DFT-r2SCAN run on Na2TlGa (F-43m, cubic) finished: ρ = 5.80 g/cm3, decomposition energy (negative if stable) = 56 meV atom⁻¹, atomisation energy per atom = 1.89 eV/atom, DOS at the Fermi level = 0.16 per eV per atom
DFT-r2SCAN run on CaPtSn (Pnma, orthorhombic) finished: ρ = 8.76 g/cm3, decomposition energy (negative if stable) = -89 meV atom⁻¹, atomisation energy per atom = 4.66 eV/atom, DOS at the Fermi level = 0.37 per eV per atom
DFT-r2SCAN run on RuAs2Te (P-1, triclinic) finished: ρ = 7.38 g/cm3, decomposition energy (negative if stable) = 45 meV atom⁻¹, atomisation energy per atom = 3.89 eV/atom
DFT-r2SCAN run on KCu2Te2 (P63/mmc) finished: ρ = 5.31 g/cm3, decomposition energy (negative if stable) = 52 meV atom⁻¹, atomisation energy per atom = 3.09 eV/atom, DOS at the Fermi level = 0.63 per eV per atom